Calculated properties

Ga$_{7}$P$_{4}$As$_{3}$ (R3m) by PBEsol -> formation energy -0.36 eV/atom
HfAu$_{2}$Zn (Fm$\bar{3}$m) by rVV10 -> formation energy -0.42 eV/atom
NbPt$_{3}$ (Pm$\bar{3}$m) by r²SCAN-L -> formation energy -0.50 eV/atom
ordered Mg$_{0.5}$Zn$_{0.5}$S$_{0.25}$Te$_{0.5}$Se$_{0.25}$ (Pm) by r²SCAN+SOC -> formation energy -0.95 eV/atom